First-principles data

With CCSD(T)//ωB97X-D3(BJ), we obtain for the gas-phase dissociative ionization e⁻ + tBuOH → (CH3)2COH + CH3⁺ + 2 e⁻ (parent molecule: tert-butanol) a reaction threshold energy from thermochemistry at 0 K of 13.46 eV.
With DFT (r2SCAN), we obtain for O trapped at a vacancy of Al in Ru2Al3 (I4/mmm) (the lowest of the inequivalent Al sites, O next to 4 Al and 1 Ru, one Ru atom moved from its own site to a site of Al) a net Bader charge of oxygen of -1.76 e and a volume of the O atom's Bader basin of 11.9 Å^3.
Calculations on the reaction Si-O + HF → Si-F + H-O of one molecule with one Si-O bond in amorphous silicon oxycarbide with 9% C and no H (modelled as Si42C10O64) (at one 1.67 Å bond picked for a low transition state, with the attacked Si bonded to 4 O, and the leaving O to 2 Si at an angle of 133° to the bond) with r2SCAN on r2SCAN+rVV10 geometries (remark: barely checked against measurements; the glass is a bond-switching model; probably about 0.2 eV too low, to judge by coupled cluster on molecules) yield an energy of the activated complex relative to the free gas and the bare glass of 0.18 eV and a reaction barrier measured from the molecule's most stable state beside the bond of 0.61 eV.
With rev-vdW-DF2//r2SCAN+rVV10, we obtain for the reaction Ru(EtCp)2 → Ru(EtCp)* + EtCp* (Ru(EtCp)2 = bis(ethylcyclopentadienyl)ruthenium) at a full inhibitor layer of butanal (bound by butanal → C4H7O* + ½ H2; 4.0 per nm²) on clean W(110) surface (1.48 nm² cell) (remark: not checked against measurements; from a constrained structure, not a true saddle; the inhibitors move aside, over an unknown barrier) a saddle-point energy relative to the isolated reactants of 5.27 eV, an activation energy E_a referenced to the adsorbed state of 5.84 eV and a change in transition-state energy due to the inhibitor (inhibited − uninhibited, most favorable site on each) of 8.16 eV.
With r2SCAN on rescaled PBEsol geometries, we obtain for cleavage along a (0001) plane decorated with H interstitials in cobalt metal (Co) (#194) (38.25 H per nm² or 2 per primitive cell of the plane, neutral cell, cut between atomic planes 1.98 Å apart) a change in relaxed cleavage energy per hydrogen atom (energy of segregation from the crystal to the cleaved surface, negative means embrittlement) of -0.61 eV and a change in relaxed work of separation ΔW_sep/W_sep,0 relative to the pure crystal of -84.4 %.
With LAK on r2SCAN geometries, we obtain for an O atom (bonded to 2 In and 1 Ga; 3.22 Å from the defect) at an O vacancy (charge 0; the missing O was bonded to 1 In, 1 Ga and 2 Zn; nearest metals In at 1.5 Å, Zn at 2.2 Å, Zn at 2.3 Å, Ga at 2.7 Å and Zn at 3.5 Å) in amorphous In-Ga-Zn oxide (In:Ga:Zn = 1:1:2) (remark: such values missed their lab check; a learned potential made the glass) a ¹⁷O C_Q of -4.09 MHz.
With rev-vdW-DF2, we obtain for the reaction TaBr* → Ta* + Br* on Al-terminated Al3Ta(110) (remark: this method puts whole depositions too far uphill) a surface reaction energy ΔE, each adsorbate in its own cell of 0.70 eV.
With PBEsol on rescaled r2SCAN geometries, we obtain for the W-S pair (W on Cu's site and S on Cu's site) in Cu (Fm-3m) (108-site supercell) (remark: the same calculation in r2SCAN missed its lab check on indium's pairs in Cu and Ag; the interaction reaches far, so further shells and periodic images may matter) a maximum binding energy among the configurations examined (attraction positive) of 0.251 eV.
With DFT (r2SCAN), we obtain for t-phase (P42/nmc) ZrO2 with Ge dopants on 6.25% of cation sites filling adjacent cation planes in turn, planes normal to c in the polar phase (stress-free, Zr30Ge2O64 cell) (remark: not checked against measurements) a minimum pseudocubic lattice parameter of 5.076 angstrom, an intermediate pseudocubic lattice parameter of 5.084 angstrom and a pseudocubic long-axis length of 5.223 angstrom.
With HSE06 on r2SCAN geometries, we obtain for an In atom (neighbours O at 2.01, 2.08 and 2.08 Å; H at 1.83 Å; nearest metal Ga at 3.17 Å; 1.83 Å from the defect) at an O vacancy holding one H (charge -1; as H on metal; the missing O was bonded to 2 In and 2 Zn; nearest metals In at 2.1 Å, Zn at 2.2 Å, Zn at 2.3 Å, In at 2.4 Å and In at 2.8 Å) in amorphous InGaZnO_x (In/Ga/Zn molar ratio 4/2/3) (remark: such values missed their lab check, which had only other elements; a learned potential made the glass; it may ionize in a larger cell; metals trap two of the electrons, and in HSE06 such forms are almost never as stable as charge +1; the sign means little, as η is near 1) a ¹¹⁵In NQCC (C_Q) of -157 MHz and an asymmetry parameter η of the electric field gradient tensor of 0.90.
With r2SCAN+rVV10//rev-vdW-DF2, we obtain for cyclo[CCCHCHCH] adsorbed on Si-terminated C49-TiSi2(021) (axes a < c < b) (remark: the same calculation in rev-vdW-DF2 missed its lab check) a formation energy relative to CH4(g) and H2(g) of 6.23 eV.
With scalar-relativistic MP2, we obtain for the Ag + Cs system (two neutral atoms in free space) (lowest electronic state found, relative to the separate atoms) (remark: not checked against measurements) an interaction energy at a separation of 1 Å of 291.2 eV, an interaction energy at a separation of 1.1 Å of 184.3 eV, an interaction energy at a separation of 1.2 Å of 118.0 eV, an interaction energy at a separation of 1.3 Å of 76.66 eV, an interaction energy at a separation of 1.4 Å of 50.35 eV and an interaction energy at a separation of 1.5 Å of 33.25 eV.
With DFT (r2SCAN), we obtain for interstitial N2 in a-Ga2O3 (charge 0, as an N2 molecule, with N bonded to no metal, and N bonded to no metal) (remark: a learned potential made the glass) a distance between the two bonded nitrogen atoms of 1.097 angstrom, a highest harmonic frequency from a partial Hessian of the defect atoms only of 2357 1/cm and an average net Bader charge on that N of -0.05 e.
Calculations on the Ir2Si-terminated MnP-type IrSi(101) / 7 atomic planes of Ta-terminated rock-salt TaN(111) / Ir2Si-terminated MnP-type IrSi(101) junction (listed from the bottom up, matched at 4:12:4 surface cells, strained by up to 3.1%, each crystal's close-packed rows turned from the last one's by 13° then 13°, the two leads aligned) with PBEsol + Landauer transport (remark: the same calculation in r2SCAN missed its lab check on sharp joins of pure metals; an idealized interface; a layer is distorted or partly rebuilt; a lower structure may exist) yield a Sharvin-corrected specific resistance of 7.68 fΩ m², a mean electron reflection probability of 63.7 % and a Landauer–Büttiker conductance per unit area of 0.08292 ×10¹⁵ S/m².
With harmonic transition-state theory on optB88-vdW//rev-vdW-DF2, we obtain for Al(N(CH3)2)3(ad) + RhF6(ad) → Al(N(CH3)2)3F(ad) + RhF5(ad) on RhAl(110) (Al/Rh-terminated) (remark: the same calculation in rev-vdW-DF2 missed its lab check on barriers; the path may rise further; only an estimate, as no saddle converged; further bonds break past the saddle) a log10 of the reverse rate constant in s⁻¹ at 300 °C, per site at unit coverages of -19.4.
With B3LYP-D4/C-PCM, we obtain for the transition state in the aqueous cleavage of the Sc-N bond of Sc(OH)2(H2O)-NHSc(OH)2(H2O) (a cluster model of ScN) by acid hydrolysis with H3O⁺ (3 further explicit waters, etchant at 1 mol/L, hydrolysis; at this point: Sc-N breaks and H transfer) a scandium–nitrogen separation along the bond to the leaving group of 2.929 angstrom and a modulus of the imaginary frequency ω_i of 139 1/cm.
Calculations on the etch step (*Ge)(*GeH)(*Si)Si(OH) + HBr(g) → (*Ge)(*GeH)SiBr(OH) + *SiH (HBr breaking the Si-Si back bond) on slab of Si0.5Ge0.5(100) with OH and H bonded to the Si and Ge atoms of each dimer, respectively, on alternating sides of the row (at the Si that starts bonded to O at 1.66, Si at 2.36, Ge at 2.40 and Ge at 2.47 Å, whose 2.36 Å bond breaks, 1.22 nm² cell) with transition-state theory on rev-vdW-DF2//r2SCAN+rVV10 (remark: r2SCAN+rVV10 missed its lab check on barriers; a lower path may exist; one random arrangement of the alloy; other bonds change too) yield a log10 of the elementary-step rate per free surface site in s⁻¹ from the gas at p = 1 Torr and T = 25 °C of -8.3, a log10 of the elementary-step rate per free surface site in s⁻¹ from the gas at p = 1 Torr and T = 250 °C of -3.7, a log10 of the elementary-step rate per free surface site in s⁻¹ from the gas at p = 1 Torr and T = 600 °C of -1.1, a log base 10 of the per-second reaction rate constant of the adsorbed species at 25 °C of -4.9, a log base 10 of the per-second reaction rate constant of the adsorbed species at 250 °C of 2.8 and a log base 10 of the per-second reaction rate constant of the adsorbed species at 600 °C of 6.9.
Calculations on intact adsorbed Mo(CO)6 on bare amorphous InGaZnO4 substrate (coverage 0.86 per nm²) with r2SCAN on r2SCAN+rVV10 geometries (remark: one small patch, and a learned potential made the glass) yield an adsorbate-induced vacuum level shift relative to the adsorbate-free surface of -0.57 eV.
With hybrid DFT (HSE06), we obtain for wurtzite GaN in which Mg replaces 12.5% of the cations and 4.17% of the N sites are left vacant for charge compensation (stress-free, one quasi-random Ga42Mg6N46 cell) (remark: this method missed its lab check) a theoretical E_g (counting any defect levels) of 1.6 eV.
With r2SCAN+rVV10, we obtain for antipolar orthorhombic Pbca Hf0.5Zr0.5O2 with a calcium cation fraction of 3.12% and a compensating oxygen-vacancy concentration of 1.56% of O sites (clamped to the polar phase's (111) plane at 0% biaxial strain, in its own lowest orientation, one quasi-random Zr16Hf15CaO63 cell) a volume per cation site of 33.60 Å^3 and a σ_∥ (mean in-plane stress, tensile positive) of 1.2 GPa.
Calculations on a Ga atom (bonded to 5 O; 3.86 Å from the defect) at an O vacancy (charge +2; the missing O was bonded to 1 In, 1 Ga and 1 Zn; nearest metals Zn at 2.4 Å, In at 2.5 Å, Ga at 2.8 Å, Zn at 3.1 Å and Zn at 3.3 Å) in amorphous InGaZnO_x (In/Ga/Zn molar ratio 1/3/2) with DFT (r2SCAN) (remark: not checked against measurements; a learned potential made the glass; without the cell's charged background, about 0.2 eV higher per unit of positive charge; with the core hole its sign may differ) yield a Ga 1s BE shift (initial state only) vs. mean Ga BE of the defect-free film of 0.14 eV and a ΔE_B(Ga 1s, initial state) with respect to the same site in the defect-free cell of 0.17 eV.
Calculations on the reaction Si-C + HF → Si-F + H-C of one molecule with one Si-C bond in organosilicate glass (SiCOH) with CH2 as a quarter of its bridges (modelled as Si32C16O48H32) (at one 1.87 Å bond picked for a low product, with the attacked Si bonded to 2 O and 2 C, and the leaving C to 2 H and 2 Si at angles of 107°, 111° and 116° to the bond) with r2SCAN+rVV10 (remark: this method missed its lab check on reaction energies; the glass is a bond-switching model) yield a change in Gibbs free energy on reaction at 1 bar per gaseous species and 25 °C of -1.20 eV, a change in Gibbs free energy on reaction at 1 bar per gaseous species and 400 °C of -0.65 eV and a change in Gibbs free energy on reaction at 1 bar per gaseous species and 900 °C of 0.06 eV.
With r2SCAN+rVV10, we obtain for a Mo atom (in F5Mo; bonded to 5 F, and to Si and Ni of the surface) of reacted MoF6 (split into F4Mo (on Ni and Si) and 2 × F (on Si)) on bare NiSi(010), in the setting Pnma, whose b is the shortest axis (coverage 0.89 per nm²) (remark: the thin slab distorts; the surface is metastable, as it has a lower form; other products may be lower) a shortest Mo–F bond of 1.85 angstrom, a longest Mo–F bond length of 2.39 angstrom, a Mo–Si bond length to the surface of 2.51 angstrom, a Mo–Ni bond length to the surface of 2.78 angstrom and a z − z(top heavy atom of the adsorbate-free surface) of 1.9 angstrom.
Calculations on an Au interstitial (Au_i) in 2H-tungsten(IV) sulfide (#194) with hybrid DFT (HSE06) yield a nearest-neighbor Au-S distance (charge state +1) of 2.19 angstrom, a nearest-neighbor Au-S distance (charge state 0) of 2.54 angstrom and a nearest-neighbor Au-S distance (charge state -1) of 2.53 angstrom.
Calculations on an H on metal at an O vacancy holding two H (charge 0) in amorphous InGaZnO_x (In/Ga/Zn molar ratio 5/1/3) with HSE06 on r2SCAN geometries (remark: such values missed their lab check, which had only other elements; a learned potential made the glass; some sites include a lasting rearrangement of the glass) yield an arithmetic mean of the ²H C_Q magnitudes at 8 sites of 0.052 MHz, a min. absolute ²H QCC (C_Q, 8 sites) of 0.035 MHz, a highest absolute value of C_Q(²H) across 8 sites of 0.060 MHz and a 1σ width of the distribution of ²H quadrupolar coupling (C_Q) magnitudes over 8 sites of 0.009 MHz.
With ωB97M-V//ωB97X-D3(BJ), we obtain for gaseous RuF2(OH) (name: difluoro(hydroxo)ruthenium) a Ru 4d weight in the hole orbital created by vertical ionization of 47 %, an O 2p weight in the hole orbital created by vertical ionization of 35 %, a F 2p weight in the hole orbital created by vertical ionization of 16 % and a r_rms of the orbital vacated on vertical ionisation of 1.4 angstrom.
Calculations on Fe on Si's site in α-quartz SiO2 (P3221) (charge 0, spin 2, about C2 symmetry, nucleus: Si with 4 O at 1.60 to 1.62 Å, 3.2 Å from the atom with the most spin, mean of 2 alike) with PBEsol on HSE06 geometries (remark: the isotropic part lacks core polarization) yield an isotropic part of the ²⁹Si hyperfine tensor of -10.6 MHz and an axial component b of the ²⁹Si hyperfine tensor (A∥ = a + 2b) of -1.08 MHz.
Calculations on the reaction AlEt3 → AlEt2* + Et* (AlEt3 = triethylaluminium) at a full inhibitor layer of butanethiol (bound by BuSH → C4H9S* + ½ H2; 5.9 per nm²) on clean Mo(110) surface (1.54 nm² cell, gas at 10 Pa) with transition-state theory on rev-vdW-DF2//r2SCAN+rVV10 (remark: not checked against measurements; a higher saddle may lie on the way; an unconfirmed saddle; the inhibitors move aside, over an unknown barrier; with estimated vibrations) yield a log10(k/s⁻¹) from the adsorbed state at 250 °C of -20.6.
With hybrid DFT (HSE06), we obtain for a H interstitial (H_i) in hafnium(IV) oxide (HfO2) (#29) (net spin 1 μB at charge 0 and 0 μB at charge -1, in a metastable form at charge 0) (remark: one charge is never the lowest (negative U)) a generalized coordinate change ΔQ, charge states 0/-1 of 4.61 amu^½ Å and a maximum displacement of any atom between the q = 0 and q = -1 geometries of 0.47 angstrom.
With r2SCAN ΔSCF on r2SCAN+rVV10 geometries, we obtain for a C atom (bonded to 2 H and 2 C; C-C 1.53 Å; one of 4 alike) of gaseous (1,5-cyclooctadiene)(ethylcyclopentadienyl)iridium (Ir(EtCp)(cod)) (isolated molecule) (remark: its lab check passed, but lacked some of these elements) a C 1s binding energy (referenced to the vacuum level, calibrated to one measured line) of 289.82 eV, a C 1s BE shift from C with 4 bonded H neighbors in CH4 vapor of -1.02 eV, an initial-state component of the C 1s binding energy shift with respect to C coordinated by 4 H atoms in gaseous CH4 of 0.20 eV and a C 1s BE shift due to final-state effects, referenced to C with 4 bonded H neighbors in CH4 vapor of -1.22 eV.
Calculations on the gas-phase dissociative ionization e⁻ + SbClBr2 → SbClBr⁺ + Br + 2 e⁻ with PBE0-D3(BJ)//ωB97X-D3(BJ) (remark: not checked against measurements) yield a reaction threshold energy from thermochemistry at 0 K of 11.01 eV.
Calculations on the aqueous cleavage of the Sn-O bond of Sn(CH3)(OH)2-OSn(OH)2CH3 (a cluster model of a tin-oxo resist) by H2O2 (keeping its O-O bond) (3 further explicit waters, etchant at 1 mol/L, a path on which the metal first binds the new group) with r2SCAN-D4/SMD//B3LYP-D4 (remark: this method missed its lab check; includes the metal's uptake of water; the metal may hold too few waters; forms with a further bridge, which can be much lower, were left out) yield a ΔG(separated reactants → product complex) at 25 °C of -7.1 kJ mol⁻¹.